With LDA, we obtain for Mg2ZnO3 in P-3m1 a lattice constant a of 2.963 Å, a lattice constant c of 7.223 Å, a density of 4.899 g/cm³, a mean distance to the nearest neighbour of 2.083 Å and a shortest distance between two atoms of 2.073 Å.
With PBE, we obtain for W3MoSi8 in Cmmm a lattice constant a of 4.565 Å, a lattice constant b of 7.877 Å, a lattice constant c of 9.135 Å, a density of 8.818 g/cm³, a mean distance to the nearest neighbour of 2.612 Å and a shortest distance between two atoms of 2.604 Å.
Calculations on TiTaSi4 in C2/m with PBEsol yield a lattice constant a of 13.60 Å, a lattice constant b of 3.531 Å, a lattice constant c of 7.173 Å, a density of 6.578 g/cm³, a mean distance to the nearest neighbour of 2.495 Å and a β of the conventional cell of 90.06 °.
With PBE, we obtain for PtPdSi in P-62m a lattice constant a of 6.461 Å, a lattice constant c of 3.662 Å, a density of 12.40 g/cm³, a mean distance to the nearest neighbour of 2.458 Å and a shortest distance between two atoms of 2.395 Å.